First-principles data

Compound & Space group & Case & Functional & Remark & Result & measured \\
\hline
Y2Ge & No. 157 & neutral yttrium vacancy defect (v_Y) (12-fold site), calculated in a cell of 27 atoms & DFT-HSE06 & - & density of states within about 0.4 eV of the Fermi level 0.787 states/eV per atom & - \\
Al2Ni2PtCo & No. 99 & - & DFT-r2SCAN & - & density of states within about 0.2 eV of the Fermi level 0.552 states/eV per atom; spin polarisation near the Fermi level -22.11 %; shear modulus (Hill average) 78.38 GPa; Young's modulus (Hill average) 206.2 GPa; elastic constant C11 232.9 GPa; elastic constant C12 155.4 GPa & - \\
GaAuBa(001) surface & No. 198 & 10.4 Å slab & DFT-r2SCAN & - & surface energy 0.77 J/m2 & - \\
Al2CoRh & No. 225 & - & DFT-r2SCAN & - & lattice constant a 5.818 Å & - \\
HfTi2VN4 & P4mm & Zr substituting for Ti (site 1 of 2), 1 in 8 & r2SCAN+D3(BJ)-ATM & - & density of states within about 0.4 eV of the Fermi level 0.532 states/eV per atom & - \\
Zn3HgSe3Te & No. 156 & sulfur substituting for tellurium (S_Te), on 1 of 4 sublattice sites & r2SCAN+rVV10 & - & substitution energy -0.88 eV & - \\
Nb6Zn7 & R-3m & - & r2SCAN+D3(BJ)+SOC & - & density of states within about 0.4 eV of the Fermi level 0.613 states/eV per atom & - \\
FeTi3N(110) surface & No. 63 & 11.4 Å slab & r2SCAN+rVV10 & - & surface energy 2.75 J/m2 & - \\
CsNa2F3 & Immm & (010) surface, 9.1 Å film & SevenNet-l3i5 (machine-learned potential) & - & surface energy 0.27 J/m2 & - \\
Sn4Ag3 & No. 2 & zinc substituting for silver (Zn_Ag) (10-fold site), on 1 of 15 sublattice sites & DFT-r2SCAN & - & density of states within about 0.4 eV of the Fermi level 0.367 states/eV per atom & - \\
Ni5Ir(010) surface & No. 8 & 6.4 Å slab & DFT-r2SCAN & - & calculated band gap 0.00 eV & - \\
Ni2RhSc3(110) surface & No. 123 & 4.4 Å slab & BEEF-vdW & - & work function 3.50 eV & - \\
IrRh2 & I41/amd & - & TM & - & density of states within about 0.4 eV of the Fermi level 1.232 states/eV per atom & - \\
RhIr4 & No. 87 & - & optB88-vdW & - & density of states within about 0.2 eV of the Fermi level 0.991 states/eV per atom & - \\
ZnPtZr & No. 189 & - & DFT-PBEsol & - & bulk modulus 162 GPa & - \\
Al3B2P4As(010) surface & No. 8 & 7.1 Å slab & r2SCAN+D3(BJ) & - & surface energy 1.09 J/m2 & - \\
Pt3W2ReHf6 & No. 65 & - & DFT-r2SCAN & - & density of states within about 0.4 eV of the Fermi level 0.575 states/eV per atom; shear modulus (Hill average) 69.47 GPa; Young's modulus (Hill average) 186.3 GPa; energy of mixing from Hf2RePt and Hf2WPt in the P4/mmm structure 2.959 meV/atom; Poisson's ratio (Hill average) 0.341; longitudinal speed of sound in a polycrystal 4.112 km/s & - \\
Al3IrTa2 & No. 194 & neutral iridium vacancy defect (v_Ir), calculated in a cell of 36 atoms & DFT-HSE06 & - & density of states within about 0.4 eV of the Fermi level 0.440 states/eV per atom & - \\
Co5RuGe2Si & Amm2 & - & DFT-PBEsol & - & density of states within about 0.4 eV of the Fermi level 1.192 states/eV per atom; spin polarisation near the Fermi level -51.84 %; largest spin moment on one atom 1.063 μB; energy of mixing from Ru6Ge2Si and Co6Ge2Si in the P-62m structure 14.01 meV/atom & - \\
NiCl2 & P63mc & S substituting for Cl (site 2 of 2), 1 in 16 & DFT-HSE06 & - & calculated widest gap near the Fermi level 2.236 eV; calculated gap between filled and empty levels 0.000 eV; net spin moment of the cell 15 μB; largest spin moment on one atom 1.635 μB & undoped NiCl2 (R-3m): band gap = 4.7 eV \\
NiAuSb(110) surface & No. 216 & 10.6 Å slab & MS-B86bl & doubtful & density of states within about 0.2 eV of the Fermi level 0.624 states/eV per atom & - \\
Ga5AlN4P2 & R3 & Fe substituting for Ga (next to 4 N), 1 in 10 & r2SCAN+rVV10 & - & substitution energy 1.36 eV & - \\
Ge & P42/mnm & (001) surface, 10.0 Å film, hydrogen-capped & DFT-PBEsol & - & surface energy relative to the bulk and H2 molecules 0.159 J/m² & - \\
Ni2InTiO6 & No. 146 & - & WC & doubtful: it includes the strain energy of another functional's geometry & formation energy -1.69 eV/atom & - \\
Sc4La2Ge3O2 & No. 139 & carbon substituting for oxygen (C_O), on 1 of 6 sublattice sites & DFT-PBEsol & doubtful: it relaxed to a cell whose proportions differ from the given one's by over 8% & substitution energy 5.67 eV & - \\
FeNbGe(010) surface & No. 62 & 7.6 Å slab & DFT-r2SCAN & - & work function 4.45 eV & - \\
TiGeO4(110) surface & No. 12 & 3.5 Å slab & DFT-PBEsol & - & surface energy 0.54 J/m2 & - \\
ordered Sn0.5Ge0.25Si0.25 & No. 11 & - & DFT-PBEsol & without LO-TO splitting & highest zone-center phonon frequency 368 cm-1 & - \\
Pd13In3 & Amm2 & neutral Pd vacancy (site 4 of 7), 32-atom cell & DFT-HSE06 & - & density of states within about 0.4 eV of the Fermi level 0.477 states/eV per atom & - \\
Hf4O & No. 148 & neutral hafnium vacancy defect (v_Hf) (13-fold site), O-rich environment, 30 atoms per supercell & TM & doubtful: it includes the strain energy of another functional's geometry & formation energy 2.01 eV & - \\
Zr2CoGe & P21/m & (001) surface, 20.6 Å film & SOGGA & - & density of states within about 0.2 eV of the Fermi level 0.955 states/eV per atom & - \\
SrLa2S2F4 & I4/mmm & (100) surface, 8.0 Å film & SevenNet-l3i5 (machine-learned potential) & - & surface energy 0.61 J/m2 & - \\